Computed values

| formula | space group | theory | remark | excess enthalpy over a mechanical mixture of Imm2 Cs2SnBr2I4 and Imm2 Rb2SnBr2I4 [meV/atom] |
|---|---|---|---|---|
| monoclinic CsRbSnBr2I4 | Cm | RPBE | doubtful: it includes the strain energy of another functional's geometry | -2.674 |